| formula | symmetry | system | theory | me* [m0] | measured |
|---|---|---|---|---|---|
| RbLiH2 (rubidium lithium hydride) | #123 | - | PBE | 0.59 | - |
| GaAl2N3 (gallium aluminum nitride) | #156 | +3% strain along the [0001] axis, no transverse cell relaxation | PBE | 0.22 | - |
| Ta2O5 (tantalum oxide) | #8 | +4.5% strain along the [001] axis, no transverse cell relaxation | PBE | 2.26 | - |
| cubic BaTiO3 | #221 | [110] axis strained uniaxially by -0.5% | GLLB-SC | 0.77 | unstrained BaTiO3 (phase not stated): electron mass 10 m_e (smallest effective mass, slightly oxygen-deficient) |